| compound | system | functional | result |
|---|---|---|---|
| gaseous SiCl3(iPr-amd)⁺ | doublet, cation of: trichloro(N,N'-diisopropylacetamidinato)silane | ωB97X-D3(BJ) | highest Hirshfeld spin population among the chlorine atoms 0.01; Hirshfeld spin population on the N,N'-diisopropylacetamidinato ligand 0.96 |
| gaseous SbCl3(NMe3)⁻ | doublet, anion of: trichloro(trimethylamine)antimony | ωB97X-D3(BJ) | highest Hirshfeld spin population among the chlorine atoms 0.06; NMe3 Hirshfeld spin population 0.03 |